Computed values

monoclinic Cr3Se4 in C2/m | r2SCAN | rms vibrational amplitude of Cr in the a direction at 298 K 0.085 Å | root-mean-square displacement of chromium atoms along b at 298 K 0.086 Å | rms thermal displacement of Cr atoms parallel to c at 298 K 0.084 Å | rms vibrational amplitude of Se in the a direction at 298 K 0.088 Å | root-mean-square displacement of selenium atoms along b at 298 K 0.083 Å | rms thermal displacement of Se atoms parallel to c at 298 K 0.082 Å
melilite-type Sr2MgSi2O7 | r2SCAN | rms thermal displacement of O atoms parallel to c at 298 K 0.086 Å | root-mean-square displacement of oxygen perpendicular to the c axis at 298 K 0.097 Å
Ba4CeMn3O12 in R-3m | r2SCAN+U | rms thermal displacement of Ba atoms parallel to c at 298 K 0.102 Å | root-mean-square displacement of barium perpendicular to the c axis at 298 K 0.084 Å | rms thermal displacement of Ce atoms parallel to c at 298 K 0.058 Å | root-mean-square displacement of cerium perpendicular to the c axis at 298 K 0.061 Å | rms thermal displacement of Mn atoms parallel to c at 298 K 0.061 Å | root-mean-square displacement of manganese perpendicular to the c axis at 298 K 0.063 Å
Sm2Co(SO4)2(TeO3)2 in P-1 | r2SCAN+U | rms vibrational amplitude of Te in the a direction at 298 K 0.081 Å | root-mean-square displacement of tellurium atoms along b at 298 K 0.093 Å | rms thermal displacement of Te atoms parallel to c at 298 K 0.086 Å | rms vibrational amplitude of S in the a direction at 298 K 0.099 Å | root-mean-square displacement of sulfur atoms along b at 298 K 0.087 Å | rms thermal displacement of S atoms parallel to c at 298 K 0.083 Å
CuIn2AsTe2 in I-4m2 | r2SCAN+rVV10 | rms thermal displacement of Te atoms parallel to c at 298 K 0.105 Å | root-mean-square displacement of tellurium perpendicular to the c axis at 298 K 0.107 Å
Y2O(CN2)2 in C2/c | r2SCAN | rms vibrational amplitude of Y in the a direction at 298 K 0.071 Å | root-mean-square displacement of yttrium atoms along b at 298 K 0.071 Å | rms thermal displacement of Y atoms parallel to c at 298 K 0.068 Å | rms vibrational amplitude of C in the a direction at 298 K 0.078 Å | root-mean-square displacement of carbon atoms along b at 298 K 0.079 Å | rms thermal displacement of C atoms parallel to c at 298 K 0.079 Å
Gd3WO6(BO3) in P63 | r2SCAN | rms thermal displacement of Gd atoms parallel to c at 298 K 0.067 Å | root-mean-square displacement of gadolinium perpendicular to the c axis at 298 K 0.069 Å | rms thermal displacement of W atoms parallel to c at 298 K 0.057 Å | root-mean-square displacement of tungsten perpendicular to the c axis at 298 K 0.059 Å | rms thermal displacement of B atoms parallel to c at 298 K 0.074 Å | root-mean-square displacement of boron perpendicular to the c axis at 298 K 0.071 Å
Na2TiO3 in C2/c | r2SCAN | rms vibrational amplitude of Na in the a direction at 298 K 0.092 Å | root-mean-square displacement of sodium atoms along b at 298 K 0.114 Å | rms thermal displacement of Na atoms parallel to c at 298 K 0.102 Å | rms vibrational amplitude of Ti in the a direction at 298 K 0.078 Å | root-mean-square displacement of titanium atoms along b at 298 K 0.081 Å | rms thermal displacement of Ti atoms parallel to c at 298 K 0.066 Å
Zn3MnF8 in Cm | r2SCAN+U | rms vibrational amplitude of F in the a direction at 298 K 0.156 Å | root-mean-square displacement of fluorine atoms along b at 298 K 0.152 Å | rms thermal displacement of F atoms parallel to c at 298 K 0.136 Å
Ba2MgGa2P4 in C2/m | r2SCAN | rms vibrational amplitude of Ga in the a direction at 298 K 0.102 Å | root-mean-square displacement of gallium atoms along b at 298 K 0.093 Å | rms thermal displacement of Ga atoms parallel to c at 298 K 0.108 Å | rms vibrational amplitude of P in the a direction at 298 K 0.103 Å | root-mean-square displacement of phosphorus atoms along b at 298 K 0.095 Å | rms thermal displacement of P atoms parallel to c at 298 K 0.098 Å
BaB2O4 in R-3c | r2SCAN | rms thermal displacement of Ba atoms parallel to c at 298 K 0.126 Å | root-mean-square displacement of barium perpendicular to the c axis at 298 K 0.103 Å | rms thermal displacement of B atoms parallel to c at 298 K 0.142 Å | root-mean-square displacement of boron perpendicular to the c axis at 298 K 0.095 Å | rms thermal displacement of O atoms parallel to c at 298 K 0.177 Å | root-mean-square displacement of oxygen perpendicular to the c axis at 298 K 0.100 Å
alpha-Na3PO4 in P-421c | r2SCAN | rms thermal displacement of Na atoms parallel to c at 298 K 0.139 Å | root-mean-square displacement of sodium perpendicular to the c axis at 298 K 0.116 Å | rms thermal displacement of P atoms parallel to c at 298 K 0.086 Å | root-mean-square displacement of phosphorus perpendicular to the c axis at 298 K 0.078 Å | rms thermal displacement of O atoms parallel to c at 298 K 0.118 Å | root-mean-square displacement of oxygen perpendicular to the c axis at 298 K 0.110 Å